DFT results

Compound	Space group	Method	Result
Ta5B6	Cmmm	r²SCAN	interband ε2 (3 eV) 14; interband ε2 (5 eV) 12
tetragonal Na₂Mn₂O₃	P4₃2₁2	HSE06	calculated band gap 2.10 eV
monoclinic Pu₄Sb₂AsN₂	C2/m	r²SCAN	volume 23.1 Å³/atom
orthorhombic YScSe₃	Cmcm	r²SCAN	electrons per atom (filled shells, Y 4d) 1.8; electrons per atom (filled shells, Sc 3d) 1.6; electrons per atom (filled shells, Se 4p) 4.7; band centre from the valence band top (filled shells, Se 4p) -2.72 eV